Simulation summary

When Pb3ZnSSe3 [Amm2] is calculated with PET-OMAD-S (machine-learned potential), the modulus of rigidity (Hill average) is 15.04 GPa, the Young's modulus (Voigt–Reuss–Hill average) is 39.80 GPa, the highest Γ-point phonon frequency of the simulation cell is 232.0 cm^-1, the Hill-averaged Poisson ratio is 0.323, the longitudinal sound velocity v_l (polycrystalline) is 2.797 km/s and the transverse elastic wave velocity in the polycrystal is 1.429 km/s.

We ran PET-MAD-S 1.6 (machine-learned potential) on the Ta-W compound Ta2W5 [R-3m] and found that its modulus of rigidity (Hill average) is 103.8 GPa, its Young's modulus (Voigt–Reuss–Hill average) is 266.6 GPa, its elastic stiffness constant C11 is 347.8 GPa, its elastic stiffness constant C12 is 135.0 GPa, its elastic stiffness constant C13 is 137.0 GPa and its elastic stiffness constant C33 is 343.7 GPa.